r2SCAN+rVV10 gives indium on the vanadium site in A15 V₃Ge (#223) (1 in 24) an electronic DOS in a window of about ±0.4 eV centered on the Fermi energy of 0.909 states/eV per atom.

GGA-PBEsol gives rhodium on the iron site in orthorhombic FeB (#63) (1 in 12) an electronic DOS in a window of about ±0.4 eV centered on the Fermi energy of 0.776 states/eV per atom, a spin polarisation in the vicinity of the Fermi level of -51.89 %, a M_tot per cell of 12.16 Bohr magnetons and a maximum atom-resolved spin moment of 1.355 Bohr magnetons.

r2SCAN+rVV10 gives nickel on the palladium site (site 3 of 3) in orthorhombic Pd₅Au₂Cu (#55) (1 in 20) an electronic DOS in a window of about ±0.4 eV centered on the Fermi energy of 0.885 states/eV per atom, a spin polarisation in the vicinity of the Fermi level of -6.48 % and a maximum atom-resolved spin moment of 1.217 Bohr magnetons.

HSEsol predicts that hexagonal ZrFe₃B₂ (#191) has an electronic DOS in a window of about ±0.4 eV centered on the Fermi energy of 0.434 states/eV per atom, a spin polarisation in the vicinity of the Fermi level of 9.51 % and a maximum atom-resolved spin moment of 2.661 Bohr magnetons.